amorphous SiO2 surface bearing 4.1 OH groups per nm², reaction O-[C3H9Si]* + Ru(EtCp)2 → O-Ru(EtCp)* + [C3H9Si]EtCp (Ru(EtCp)2 = bis(ethylcyclopentadienyl)ruthenium) at a full inhibitor layer of hexamethyldisilazane (bound by SiMe3(NHSiMe3) + H* → SiC3H9* + SiC3H11N; 2.8 per nm²), 1.45 nm² cell, gas at 10 Pa by transition-state theory on optB88-vdW//r²SCAN+rVV10 (remark: not checked against measurements; from a constrained structure, not a true saddle; one patch of a glass that a learned potential made; the final products' energy is unknown; the slab has a lower form; with estimated vibrations) -> log10 of the net rate per site in s⁻¹, ignoring competing reactions (150 °C) -44.0, log10 of the net rate per site in s⁻¹, ignoring competing reactions (250 °C) -36.3, log10 of the net rate per site in s⁻¹, ignoring competing reactions (350 °C) -30.9
amorphous Si3N4 with 4.3×10¹⁴ cm⁻² NH2 and 4.3×10¹⁴ cm⁻² NH, reaction [C2H3O2]* + HfCp(OMe)3 → OMe* + [C2H3O2]Hf(C5H5)(OMe)2 (HfCp(OMe)3 = (cyclopentadienyl)trimethoxohafnium) at a full inhibitor layer of acetic acid (bound by AcOH + NH2* → C2H3O2* + NH3; 4.3 per nm²), less one molecule per cell,, 1.16 nm² cell, gas at 10 Pa by transition-state theory on ωB97M-V//r²SCAN+rVV10 (remark: not checked against measurements; its edge-sharing tetrahedra may be unusually reactive; one patch of a glass that a learned potential made; the slab has a lower form; with estimated vibrations) -> log10 of the net rate per site in s⁻¹, ignoring competing reactions (150 °C) -12.5, log10 of the net rate per site in s⁻¹, ignoring competing reactions (250 °C) -11.4, log10 of the net rate per site in s⁻¹, ignoring competing reactions (350 °C) -10.6
clean W(110), reaction MoCl5 → MoCl4* + Cl* at a full inhibitor layer of butylphosphonic acid (bound by BuPO3H2 → PC4H10O3* + ½ H2; 5.4 per nm²), 1.48 nm² cell, gas at 10 Pa by transition-state theory on r²SCAN+rVV10 (remark: not checked against measurements; a by-product's leaving isn't counted; a product has no bond to the surface, and might desorb; an unconfirmed saddle; each molecule is taken to wait as the bound ion; other bonds change too; the adsorbed precursor is ionized, so this holds only at about one per cell; the product can fall back, so it assumes a further step that takes 1 s; with estimated vibrations) -> log10 of the net rate per site in s⁻¹, ignoring competing reactions (250 °C) -5.2, log10 of the net rate per site in s⁻¹, ignoring competing reactions (400 °C) -4.2, log10 of the net rate per site in s⁻¹, ignoring competing reactions (550 °C) -4.6
clean Mo(110), reaction [C6H5N]H* + GaCl3 → [C6H5N]GaCl2* + HCl at a full inhibitor layer of aniline (bound by aniline → C6H6N* + ½ H2; 2.6 per nm²), 1.54 nm² cell, gas at 10 Pa by transition-state theory on optB88-vdW//r²SCAN+rVV10 (remark: not checked against measurements; from a constrained structure, not a true saddle; the true top may be higher; with estimated vibrations) -> log10 of the net rate per site in s⁻¹, ignoring competing reactions (150 °C) -10.6, log10 of the net rate per site in s⁻¹, ignoring competing reactions (250 °C) -6.3, log10 of the net rate per site in s⁻¹, ignoring competing reactions (350 °C) -5.0
amorphous Al2O3 surface bearing 7.2 OH groups per nm², reaction [C2H3O2]* + MoO2Br2 → Br* + [C2H3O2]MoO2Br* at a full inhibitor layer of acetic acid (bound by AcOH + OH* → C2H3O2* + H2O; 5.4 per nm²), 1.11 nm² cell, gas at 10 Pa by transition-state theory on rev-vdW-DF2//r²SCAN+rVV10 (remark: not checked against measurements; a chelated product may be lower; from a constrained structure, not a true saddle; includes a rearrangement of the surface; one patch of a glass that a learned potential made; other bonds change too; the product can fall back, so it assumes a further step that takes 1 s; the reference layer relaxed to a lower form; the slab has a lower form; with estimated vibrations) -> log10 of the net rate per site in s⁻¹, ignoring competing reactions (250 °C) -18.1, log10 of the net rate per site in s⁻¹, ignoring competing reactions (400 °C) -17.2, log10 of the net rate per site in s⁻¹, ignoring competing reactions (550 °C) -16.5
bare Ru(0001), reaction [C2H2N3]H* + HfCp(NMe2)3 → [C2H2N3]Hf(C5H5)(NMe2)2* + HNMe2 (HfCp(NMe2)3 = (cyclopentadienyl)tris(dimethylamido)hafnium) at a full inhibitor layer of 1,2,4-triazole (bound by triazole → C2H3N3*; 3.8 per nm²), 1.57 nm² cell, gas at 10 Pa by transition-state theory on optB88-vdW//r²SCAN+rVV10 (remark: not checked against measurements; with estimated vibrations) -> log10 of the net rate per site in s⁻¹, ignoring competing reactions (150 °C) -13.2, log10 of the net rate per site in s⁻¹, ignoring competing reactions (250 °C) -12.0, log10 of the net rate per site in s⁻¹, ignoring competing reactions (350 °C) -11.2
clean Cu(111), reaction [C8H17S]* + Ru(EtCp)2 → EtCp* + [C8H17S]Ru(EtCp) (Ru(EtCp)2 = bis(ethylcyclopentadienyl)ruthenium) at a full inhibitor layer of 1-octanethiol (bound by OctSH → C8H17S* + ½ H2; 6.1 per nm²), 1.48 nm² cell, gas at 10 Pa by transition-state theory on rev-vdW-DF2//r²SCAN+rVV10 (remark: not checked against measurements; an inhibitor lifts off the surface, over an unknown barrier; from a constrained structure, not a true saddle; the final products' energy is unknown; with estimated vibrations) -> log10 of the net rate per site in s⁻¹, ignoring competing reactions (150 °C) -100.6, log10 of the net rate per site in s⁻¹, ignoring competing reactions (250 °C) -81.5, log10 of the net rate per site in s⁻¹, ignoring competing reactions (350 °C) -68.5
amorphous HfO2 surface bearing 6.7 OH groups per nm², reaction O-H* + Hf(MeCp)2Me(OMe) → O-Hf(MeCp)2Me* + MeOH (Hf(MeCp)2Me(OMe) = methoxo(methyl)bis(methylcyclopentadienyl)hafnium) at a full inhibitor layer of butanethiol (bound by BuSH + OH* → C4H9S* + H2O; 3.3 per nm²), less one molecule per cell,, 1.19 nm² cell, gas at 10 Pa by transition-state theory on HSE06-D3(BJ)//r²SCAN+rVV10 (remark: not checked against measurements; one patch of a glass that a learned potential made; with estimated vibrations) -> log10 of the net rate per site in s⁻¹, ignoring competing reactions (150 °C) 1.5, log10 of the net rate per site in s⁻¹, ignoring competing reactions (250 °C) 0.4, log10 of the net rate per site in s⁻¹, ignoring competing reactions (350 °C) -0.3
bare TiN(100), reaction MoCp2H2 → MoH2(C5H5)* + C5H5* (MoCp2H2 = bis(cyclopentadienyl)dihydridomolybdenum) at a full inhibitor layer of acetylacetone (enol) (bound by Hacac → C5H7O2* + ½ H2; 3.4 per nm²), less one molecule per cell,, 1.78 nm² cell, gas at 10 Pa by transition-state theory on r²SCAN+rVV10 (remark: not checked against measurements; a structure isn't fully relaxed; from a constrained structure, not a true saddle; its electronic state is in doubt; the final products' energy is unknown; with estimated vibrations) -> log10 of the net rate per site in s⁻¹, ignoring competing reactions (150 °C) -40.2, log10 of the net rate per site in s⁻¹, ignoring competing reactions (250 °C) -32.7, log10 of the net rate per site in s⁻¹, ignoring competing reactions (350 °C) -27.6